* trigonal Se, +1.5% uniaxial strain parallel to [1-100]: r2SCAN+D3(BJ) (remark: doubtful: it relaxed to a cell whose proportions differ from the given one's by over 8%) calculated band gap Eg 1.14 eV [lab value: unstrained Se (grey (trigonal), P3121): band gap 1.8 eV]
* PdSe2F (C2221), +2% uniaxial strain parallel to [100]: LDA calculated band gap Eg 0.00 eV
* BaSeO4 (I41/amd), at the lattice parameters of SrSeO4: vdW-DF-cx calculated band gap Eg 4.54 eV
* Pd2BaP2 (P4/mmm), at the lattice parameters of CaPd2P2: LAK calculated band gap Eg 0.00 eV
* WTi2B2 (P4/mbm): vdW-DF-cx calculated band gap Eg 0.00 eV
* Ge3Sb2Se2Te4 (R3m): HSE12s calculated band gap Eg 0.18 eV
* AlFeCo2 (P4/mmm): PBEsol+DMFT calculated band gap Eg 0.00 eV
* Tl (P63/mmc): LDA calculated band gap Eg 0.00 eV [lab value: band gap 0 eV (a metal, no gap)]
* SnMgO3 (Cmcm): r2SCAN+D3(BJ) calculated band gap Eg 2.90 eV [lab value: SnMgO3 (phase not stated): optical gap 3.38 eV (film, direct allowed, spray-deposited from 1:1 Mg:Sn solution, annealed at 500 C, Tauc plot)]
* CaRbCsCl4 (I4mm), (001) biaxial strain, ε∥ = +2.4%, ε⊥ = 0: HSE06 calculated band gap Eg 6.16 eV
* Cr7Al2 (P-3m1): HSE03 calculated band gap Eg 0.00 eV
* InAlSb2 (P3m1), -2.25% biaxial strain in the (0001) plane, other dimensions held: PBEsol calculated band gap Eg 0.55 eV
* BiCa4TeSBr (I-4m2): rVV10 calculated band gap Eg 1.08 eV
* InSc2N3 (P-3m1), +1% uniaxial strain parallel to [0001]: DD-PBE0 calculated band gap Eg 1.68 eV
* InPbI2Br (Cm): WC calculated band gap Eg 1.53 eV
* ZnCa2O3 (P-3m1): GW (G0W0@r2SCAN) calculated band gap Eg 5.08 eV